Computed values

hydroxylated monoclinic ZrO2(-111), with 4.5 bridging OH per nm², reaction O-H* + HfCl4 → O-HfCl3* + HCl, 1.33 nm² cell by r2SCAN+rVV10 (remark: this method missed its lab check on barriers; a higher saddle may lie on the way; an unconfirmed saddle; includes a rearrangement of the surface; the saddle covers only part of the step; the saddle may be that of another motion) -> activation energy E_a referenced to the adsorbed state 1.10 eV